Computed values

[r²SCAN+SOC] Pt4AgTiCu4 (No. 47): calculated electronic band gap = 0.00 eV
[DFT (r2SCAN)] ScInO3 (No. 31): CBM effective mass = 0.35 mₑ
[DFT-LDA] PbZn4Se5 (No. 44): mh* (harmonic average over directions) = 0.994 mₑ
[rVV10] HfZr4S3Se7 (No. 156): heat of formation = -1.42 eV per atom